## amorphous In-Ga-Zn oxide (In:Ga:Zn = 5:1:6), O atom (neighbours Ga at 1.84 Å (which has 4 O), In at 2.21 Å (6 O), In at 2.36 Å (5 O)), defect-free, quenched sample 3
r2SCAN meta-GGA results
remark: not checked against measurements; a learned potential made the glass
initial-state contribution to the O 1s binding energy shift from the average over O atoms in the defect-free film: 0.04 eV

## wurtzite AlN with Zr on 6.25% of the cation sites and compensating vacancies on 2.08% of the cation sites, (0001) film at 0% biaxial strain, one quasi-random Al44Zr3N48 cell
r2SCAN+rVV10 results
remark: this method missed its lab check
electromechanical coupling coefficient k_t²: 11.7 %

## gaseous HfHCl3, name: trichlorohydridohafnium
CCSD(T)//ωB97X-D3(BJ) results
remark: not checked against measurements
VIE: 11.58 eV
ionization energy (adiabatic): 10.74 eV
E(neutral) − E(anion) with both at the neutral equilibrium geometry: 0.48 eV
adiabatic electron affinity E$_{ea}$: 0.96 eV
vertical detachment energy of the anion: 1.85 eV

## Ga substituting for one Ru atom 2.3 Å beneath the stepped Ru(10$\bar{1}$5) surface
rev-vdW-DF2 results
h_Ga above the clean-surface top atomic plane: -2.36 Å
Ga off-centering distance: 0.07 Å
closest gallium–ruthenium contact distance: 2.57 Å
net charge on gallium (Bader partitioning): 0.50 e
Δr$_{max}$ (host atoms): 0.09 Å

## gaseous Al(SH), name: (sulfanyl)aluminium
ωB97M-V//ωB97X-D3(BJ) results
ΔE$_{relax}$ (cation, neutral geometry → cation geometry): -0.02 eV

## β-silicon nitride, interstitial silver atom, total magnetic moment 0 μB for q = +1 and 1 μB for q = 0
HISS results
remark: such barriers missed their lab check, and real ones can be far lower
ΔE$_{b}$ for electron capture, q = +1 (classical, from potential energy curves along the configuration coordinate): 0.11 eV
nonradiative electron capture barrier in the Marcus approximation, charge state +1 before capture: 0.08 eV

## gas-phase dissociative electron attachment e⁻ + Y(vinyl)Cl2 → YCl2 + C2H3⁻
ωB97M-V//ωB97X-D3(BJ) results
remark: not checked against measurements
thermodynamic threshold energy at 0 K: 2.89 eV

## single Cr adatom on a free-standing h-BN monolayer containing a single N vacancy, landing site when arriving from above, periodic 71-atom sheet
r2SCAN+rVV10 results
highest occupied eigenvalue aligned to the electrostatic vacuum potential on the atom's side: -3.93 eV
E$_{LUMO}$ − E$_{vac}$ (atom side): -2.53 eV

## dissociation of adsorbed H$_{2}$ into 2 H adatoms on Mo(110) with CH$_{2}$CHCH$_{2}$ preadsorbed at 2.7 nm⁻², supercell area of 1.12 nm²
optB88-vdW//rev-vdW-DF2 results
remark: the same calculation in rev-vdW-DF2 missed its lab check on clean surfaces' barriers
forward activation barrier from the adsorbed reactant: 0.02 eV
reverse activation energy relative to the separately adsorbed products: 1.01 eV
energy of the activated complex relative to the reactant in the gas phase: -0.33 eV
E$_{TS}$(covered) − E$_{TS}$(clean), both relative to the gas phase: -0.06 eV

## Ga,Nb-codoped polar orthorhombic HfO$_{2}$ (Pca2₁) with 12.5% Ga and 12.5% Nb on the cation sites, zero stress, single Hf$_{24}$Ga$_{4}$Nb$_{4}$O$_{64}$ SQS, homogeneous polarization switching via Pbcm, O ions crossing the cation planes
DFT-LDA results
remark: not checked against measurements
transition-state energy for polarization switching, relative to the initial polar state: 133.0 meV per formula unit
energy of the polarization-reversed state with respect to the starting state, for a fixed dopant arrangement: 3.7 meV per formula unit
P$_{sp}$ (half the switching charge along c): 75.9 μC/cm²

## gaseous LaOCl⁻, doublet, anion of: chlorooxolanthanum
ωB97X-D3(BJ) results
vibrational zero-point energy: 0.071 eV

## amorphous In-Ga-Zn oxide (In:Ga:Zn = 10:1:1), O atom (neighbours In at 2.04 Å (which has 5 O), In at 2.08 Å (5 O), In at 2.22 Å (5 O); 2.71 Å from the defect) at interstitial H (charge -1; as H on metal; nearest metals In at 1.8 Å, In at 1.8 Å, In at 3.2 Å, In at 3.3 Å and In at 3.5 Å)
r2SCAN meta-GGA results
remark: such values missed their lab check; a learned potential made the glass; usually not the lowest form at this charge; includes a lasting rearrangement of the glass; the sign means little, as η is near 1
C_Q(¹⁷O): 4.67 MHz
EFG tensor asymmetry: 0.93

## substitutional nitrogen impurity (N_O) in low-density (5.24 g cm⁻³) amorphous InGaZnO$_{4}$, O site, original bond lengths 1.82 Å (Ga), 1.90 Å (Zn), 2.11 Å (In)
r2SCAN meta-GGA results
remark: a learned potential made the glass; not checked against measurements, and a related check on crystals missed; the RPA puts such levels lower in energy; one site in one model; includes a lasting rearrangement of the glass
(+/-) level's depth below the conduction band minimum: 0.97 eV

## uncovered (0001) face of cobalt, Mo atom (in Cl3Mo; bonded to 3 Cl, and to 2 Co of the surface) of the adsorbed product of the step MoCl4* → MoCl3* + Cl* (earlier: MoCl5 dissociates at its bond to Cl), areal coverage of 1.19 per square nanometer
r2SCAN on r2SCAN+rVV10 geometries results
remark: the product may have lower forms
ground-state Bader charge of Mo: 1.30 e
final-state Bader charge of Mo, including the core-hole charge: 0.93 e
m$_{spin}$ at the Mo site (ground state): -1.60 μB
μ$_{spin}$(Mo) with the core hole: -1.84 μB
Bader electrons gained by the adsorbate upon core-hole creation (overestimates the charge transfer): 1.24

## vitreous Ta$_{2}$O$_{5}$, one N2 molecule, at one supercell's bottleneck, ringed by 5 Ta and 5 O atoms and centred 1.86 Å from the nearest atom of the empty host, with a closest N–O contact of 2.59 Å
PBE0-D3(BJ) on r2SCAN+rVV10 geometries results
remark: not checked against measurements; a learned potential made the glass
overall permeation barrier along the optimal minimum-energy path (MEP) through the glass, referenced to the isolated gas species: 1.47 eV
percolation barrier for diffusion through the glass, measured from the deepest site: 1.46 eV

## OH-terminated m-HfO$_{2}$($\bar{1}$11) (terminal OH: 2.3 nm⁻², bridging OH: 2.3 nm⁻²), F atom (in C2F3O2; bonded to C; one of 3 alike) of reacted CF3COOH (split into C2F3O2 (on Hf) and H (on O)), areal coverage of 0.76 per square nanometer
r2SCAN on r2SCAN+rVV10 geometries results
remark: other products may be lower
ground-state Bader charge of F: -0.67 e
final-state Bader charge of F, including the core-hole charge: 0.07 e
Bader electrons gained by the adsorbate upon core-hole creation (overestimates the charge transfer): 0.11